Calculated properties

Within HSE06 (partly with r²SCAN force constants) + T-matrix and Boltzmann transport, Cr at a substitutional site (Cr_Ge) in α-Ge (neutral charge state, spin moment 2 μB, defect density 1×10²⁰ cm⁻³) (remark: the same calculation in r2SCAN missed its lab check; leaves out scattering by the defect's spin or reorientation; from a small supercell, whose images affect the defect strongly) is found to have a mean phonon-defect scattering rate (0.5 THz) of 0.085 ns⁻¹, a mean phonon-defect scattering rate (1 THz) of 1.7 ns⁻¹, a mean phonon-defect scattering rate (1.5 THz) of 18 ns⁻¹, a mean phonon-defect scattering rate (2 THz) of 130 ns⁻¹, a mean phonon-defect scattering rate (3 THz) of 65 ns⁻¹ and a mean phonon-defect scattering rate (4 THz) of 17 ns⁻¹.
Within rev-vdW-DF2, the (111) face of platinum with one iridium atom incorporated substitutionally in its first atomic layer is found to have a height of Ir above the clean surface's top atoms of -0.13 Å, a displacement of Ir from the lattice site of 0.13 Å, a distance from Ir to the nearest Pt of 2.71 Å, a Bader charge of Ir of 0.11 e and a largest displacement of a host atom of 0.03 Å.